crystal  system  functional  remark  result
single Mn atom adsorbed on Rh(111)  -  transition-state theory on r²SCAN+rVV10 with PBEsol's prefactor  this method missed its lab check on barriers; the slab's magnetism may be an artefact  rate per path of hopping in the easiest direction (25 °C) 2.7e+10 s⁻¹; rate per path of hopping in the easiest direction (100 °C) 6.5e+10 s⁻¹
reaction Sc(N(CH3)2)3(g) + SiH2Cl2(g) → ScSi(s) + 3 CH3NCH2(g) + 3/2 H2(g) + 2 HCl(g)  -  optB88-vdW//rev-vdW-DF2  this method missed its lab check, putting depositions too far uphill  electronic reaction energy 4.43 eV; reaction free energy with each gas at 1 bar (200 °C) 1.06 eV; reaction free energy with each gas at 1 bar (300 °C) 0.47 eV; reaction free energy with each gas at 1 bar (400 °C) -0.13 eV
amorphous phase of In-Ga-Zn-O with 2:1:3 cation stoichiometry  O atom (neighbours Ga at 1.86 Å (which has 4 O), Zn at 2.00 Å (4 O), In at 2.17 Å (6 O), In at 2.57 Å (4 O); 3.58 Å from the defect) at an O vacancy holding one H (charge -1; as H on metal; the missing O was bonded to 1 In and 2 Zn; nearest metals Zn at 1.2 Å, In at 1.8 Å, Zn at 2.0 Å, Zn at 3.2 Å and Zn at 3.3 Å)  DFT-r2SCAN  such values missed their lab check; a learned potential made the glass; it may ionize in a larger cell; metals trap two of the electrons, and in HSE06 such forms are almost never as stable as charge +1  quadrupole coupling C_Q of ¹⁷O 2.25 MHz; field-gradient asymmetry η 0.33
amorphous phase of In-Ga-Zn-O with 1:3:6 cation stoichiometry  O atom (bonded to 2 In and 1 Zn; to 2 In and 2 Zn without the defect; 1.97 Å from the defect) at an O vacancy (charge +2; the missing O was bonded to 3 In and 1 Zn; nearest metals Zn at 2.4 Å, In at 2.4 Å, In at 2.5 Å, In at 2.7 Å and In at 2.9 Å)  DFT-r2SCAN  not checked against measurements; a learned potential made the glass; includes a lasting rearrangement of the glass; without the cell's charged background, about 0.2 eV higher per unit of positive charge; with the core hole its sign may differ  initial-state O 1s binding-energy shift (relative to its element's mean in the defect-free film) 0.16 eV; initial-state O 1s binding-energy shift (relative to the same atom without the defect) 0.43 eV
otherwise H-covered Si(001)-2×1  reaction Ga(CH3)2* + H* → GaCH3* + CH4(g) (elimination from an adsorbed fragment; the group's CH3 leaves with the other site's H) at the two atoms of one dimer (Ge-Ga(CH3)2 and Ge-H), 2.36 nm² cell  HSE06-D3(BJ)//r²SCAN+rVV10 with a CCSD(T) cluster correction  not checked against measurements  activation barrier 2.01 eV; reverse barrier (from the adsorbed products) 1.45 eV
α-cristobalite SiO2(101) with 2.4 OSiMe3 and 2.4 OH per nm²  C atom (in a molecule with no bond to the surface; bonded to 2 C; one of 2 alike) of intact adsorbed 3-hexyne, coverage 0.61 per nm²  PBEsol ΔSCF on r²SCAN+rVV10 geometries  its lab check passed, but had no case like this; one of several forms of this termination; at best metastable, as a reacted form is lower  core-level C 1s binding energy (from the vacuum level of the adsorbate-free surface, calibrated to one measured line) 289.53 eV
the gas-phase ligand exchange RhCl3 + Ga(CH3)3 → Rh(CH3)Cl2 + Ga(CH3)2Cl  -  ωB97X-D3(BJ)  -  Rh-C distance (new bond in the first product) 2.01 Å; Rh-C Mayer bond order (new bond in the first product) 1.04; Hirshfeld charge on the Rh in the first product 0.47 e; Ga-Cl distance (new bond in the second product) 2.17 Å; Ga-Cl Mayer bond order (new bond in the second product) 1.04; Hirshfeld charge on the Ga in the second product 0.53 e
single Ir atom adsorbed on Co(10-10)  -  transition-state theory on r²SCAN+rVV10 with RPBE's prefactor  this method missed its lab check on barriers; the search for paths was incomplete  rate per path of hopping in the easiest direction (25 °C) 1e+10 s⁻¹; rate per path of hopping in the easiest direction (100 °C) 3e+10 s⁻¹; rate per path of hopping in the easiest direction (250 °C) 1e+11 s⁻¹
2-atom Bi nanocluster on adsorbate-free beta-Si3N4(0001)  minimum-energy configuration found, non-reacted with the surface  rev-vdW-DF2  the same calculation in r2SCAN+rVV10 missed its lab check; the surface is metastable, as it has a lower form  binding energy per atom against isolated adatoms (positive if bound) 0.57 eV; energy to detach one atom as an isolated adatom 1.15 eV; binding energy per atom against free atoms (positive if bound) 3.62 eV
bare (0001) surface of α-Al2O3  one impact of a neutral 50 eV Ar atom, incident along the normal, aimed at a point 0.1 Å from the highest Al atom, on a line that passes 0.10 Å from Al at the top and 1.61 Å from O 0.1 Å below the top, slab at 0 K, at the moment of the greatest force on the projectile  DFT-r2SCAN  not checked against measurements; one trajectory, not a mean  potential energy (relative to the slab at rest and the projectile far away) 23.79 eV
the gas-phase dissociation Co(NH2)(iPr-amd) → Co(NH2) + iPr-amd  iPr-amd: N,N'-diisopropylacetamidinato  PBE0-D3(BJ)//ωB97X-D3(BJ)  not checked against measurements  bond dissociation energy at 0 K 3.94 eV
clean m-HfO2(001)  O atom (in CHO2; bonded to C, and to Hf of the surface; one of 2 alike) of reacted HCOOH (split into CHO2 (on Hf) and H (on O)), adsorbate coverage of 0.95 per nm²  r²SCAN ΔSCF on r²SCAN+rVV10 geometries  not checked against measurements; the surface is metastable, as it has a lower form; other products may be lower  core-level O 1s binding-energy shift (relative to O bonded to C in gaseous HCOOH) -0.55 eV; initial-state part of the O 1s shift (relative to O bonded to C in gaseous HCOOH) 1.55 eV; final-state (screening) part of the O 1s shift (relative to O bonded to C in gaseous HCOOH) -2.10 eV